Computed values

Within DFT-PBE, 2H-tin disulfide is found to have a calculated band gap of 1.0 eV. Experiment gives it a band gap of 2.28 eV (single crystal, p-type, halogen-free vapor transport, 5% excess sulfur).
Co3Al4 (space group C2/m) was studied in PBE+rVV10L, where its calculated band gap equals 0.0 eV.